Computed values

## rhombohedral Y<sub>3</sub>GaN (No. 166)
TM results
density of states within about 0.4 eV of the Fermi energy: 0.380 states/eV per atom

## Pt5Cu3 (R-3m), Pd substituting for Pt (site 2 of 3), 20% Pd
LDA (VWN) results
density of states within about 0.4 eV of the Fermi energy: 0.738 states/eV per atom

## tetragonal Ba<sub>2</sub>WAlO<sub>6</sub> (No. 139), neutral O interstitial (O<sub>i</sub>), 30 atoms per supercell
PBEsol results
remark: doubtful: this method may have relaxed the cell to another structure than the given one
density of states within about 0.4 eV of the Fermi energy: 0.284 states/eV per atom

## Zr2Ti2Se5Te3 (P1), Bi substituting for Te (site 2 of 3), 1 in 9
rVV10 results
density of states within about 0.4 eV of the Fermi energy: 0.474 states/eV per atom

## tetragonal Ba<sub>2</sub>IrO<sub>4</sub> (No. 139), neutral missing O atom (V<sub>O</sub>) (next to 1 Ir), 35 atoms per supercell
mBEEF results
density of states within about 0.4 eV of the Fermi energy: 0.391 states/eV per atom

## Zr4N3 (P-1)
HISS results
density of states within about 0.4 eV of the Fermi energy: 0.309 states/eV per atom

## monoclinic La<sub>2</sub>Lu<sub>2</sub>Te<sub>2</sub>SeS (No. 10)
AM05 results
density of states within about 0.4 eV of the Fermi energy: 0.455 states/eV per atom

## tetragonal Hf<sub>2</sub>Ta<sub>3</sub>Nb<sub>2</sub>C<sub>7</sub> (No. 107)
r2SCAN results
density of states within about 0.4 eV of the Fermi energy: 0.287 states/eV per atom

## A15 Mo3Sn (Pm-3n), Al substituting for Sn, 1 in 8
HSE06 results
density of states within about 0.4 eV of the Fermi energy: 0.445 states/eV per atom

## MoPO4F (C2/c, #15)
rMS-RPBEl results
density of states within about 0.4 eV of the Fermi energy: 0.232 states/eV per atom
near-E<sub>F</sub> spin polarization: 99.99 %
maximum local spin moment: 1.741 μB

## A15 V<sub>3</sub>Co, Cr on the vanadium site (Cr<sub>V</sub>), substitution level 1/24
r2SCAN results
density of states within about 0.4 eV of the Fermi energy: 0.997 states/eV per atom

## ScNi2Ag (P4/mmm), Ti substituting for Sc, 1 in 8
PBEsol results
density of states within about 0.4 eV of the Fermi energy: 0.588 states/eV per atom

## fluorite-type PtSn<sub>2</sub> (No. 225), Ir on the Pt site (Ir<sub>Pt</sub>), substitution level 1/8
rev-vdW-DF2 results
remark: doubtful
density of states within about 0.4 eV of the Fermi energy: 0.331 states/eV per atom

## 9R-BaRuO<sub>3</sub> (No. 166), Sb on the Ru site (Sb<sub>Ru</sub>) (site 1 of 2), substitution level 1/6
r2SCAN results
density of states within about 0.4 eV of the Fermi energy: 0.517 states/eV per atom

## cubic HfRhCoGa (No. 216)
r2SCAN results
density of states within about 0.4 eV of the Fermi energy: 0.287 states/eV per atom
near-E<sub>F</sub> spin polarization: 84.35 %
maximum local spin moment: 1.166 μB

## MoSi2-type Ti<sub>2</sub>Pd, Mn on the Ti site (Mn<sub>Ti</sub>), substitution level 1/18
HSE06 results
density of states within about 0.4 eV of the Fermi energy: 0.520 states/eV per atom
near-E<sub>F</sub> spin polarization: 0.24 %
maximum local spin moment: 4.290 μB

## SnSi3CGe3 (Pmm2)
HISS results
density of states within about 0.4 eV of the Fermi energy: 0.084 states/eV per atom

## rhombohedral Mn<sub>2</sub>Pd<sub>4</sub>InSn (No. 166), neutral missing In atom (V<sub>In</sub>), 32 atoms per supercell
r2SCAN results
density of states within about 0.4 eV of the Fermi energy: 0.421 states/eV per atom
near-E<sub>F</sub> spin polarization: -9.75 %
maximum local spin moment: 4.194 μB

## trigonal V<sub>3</sub>SnSe<sub>8</sub> (No. 164)
LDA results
density of states within about 0.4 eV of the Fermi energy: 0.825 states/eV per atom
near-E<sub>F</sub> spin polarization: 50.39 %
maximum local spin moment: 0.984 μB

## orthorhombic V<sub>3</sub>RuRh<sub>4</sub> (No. 38), Mn on the vanadium site (Mn<sub>V</sub>) (site 1 of 3), substitution level 1/12
HISS results
remark: doubtful: the cell isn't fully relaxed
density of states within about 0.4 eV of the Fermi energy: 0.373 states/eV per atom
near-E<sub>F</sub> spin polarization: 25.40 %
net spin magnetic moment per cell: 15.81 μB
maximum local spin moment: 4.484 μB

## tetragonal RhSn<sub>2</sub> (No. 140), As on the Sn site (As<sub>Sn</sub>), As doping level: 25%
r2SCAN results
density of states within about 0.4 eV of the Fermi energy: 0.421 states/eV per atom

## trigonal BaLaZn<sub>2</sub>Si<sub>2</sub> (No. 164), Mg on the Zn site (Mg<sub>Zn</sub>), substitution level 1/8
PBEsol results
density of states within about 0.4 eV of the Fermi energy: 0.543 states/eV per atom

## monoclinic Ba<sub>3</sub>Pt<sub>7</sub>Pd<sub>2</sub> (No. 12), neutral missing Pt atom (V<sub>Pt</sub>) (7-fold site), 36 atoms per supercell
HSE06 results
density of states within about 0.4 eV of the Fermi energy: 0.397 states/eV per atom

## trigonal Hf<sub>3</sub>Zr<sub>2</sub>WSi<sub>6</sub>C<sub>12</sub> (No. 157)
SCAN results
density of states within about 0.4 eV of the Fermi energy: 0.239 states/eV per atom

## tetragonal La<sub>5</sub>Al<sub>2</sub>Sn (No. 140)
BEEF-vdW results
density of states within about 0.4 eV of the Fermi energy: 1.201 states/eV per atom

## AlB2 (P6/mmm), Cu substituting for Al, 1 in 8
PBEsol results
density of states within about 0.4 eV of the Fermi energy: 0.126 states/eV per atom

## low-temperature orthorhombic La<sub>2</sub>CuO<sub>4</sub>, Cd on the La site (Cd<sub>La</sub>), substitution level 1/8
LDA results
density of states within about 0.4 eV of the Fermi energy: 0.176 states/eV per atom

## 1T-TiTe2 (P-3m1)
r2SCAN+D3(BJ) results
density of states within about 0.4 eV of the Fermi energy: 0.475 states/eV per atom

## rhombohedral Mo<sub>2</sub>GaC (No. 160), N on the C site (N<sub>C</sub>), substitution level 1/7
HSE06 results
density of states within about 0.4 eV of the Fermi energy: 0.436 states/eV per atom

## Hf4IrAu (P4/mmm), In substituting for Au, 11.1% In
rMS-RPBEl results
density of states within about 0.4 eV of the Fermi energy: 0.570 states/eV per atom

## HfCr6P4 (P-6m2)
r2SCAN+rVV10 results
density of states within about 0.4 eV of the Fermi energy: 0.950 states/eV per atom

## orthorhombic AuCu<sub>3</sub> (No. 47), neutral missing Au atom (V<sub>Au</sub>), 32 atoms per supercell
HSE06 results
density of states within about 0.4 eV of the Fermi energy: 0.237 states/eV per atom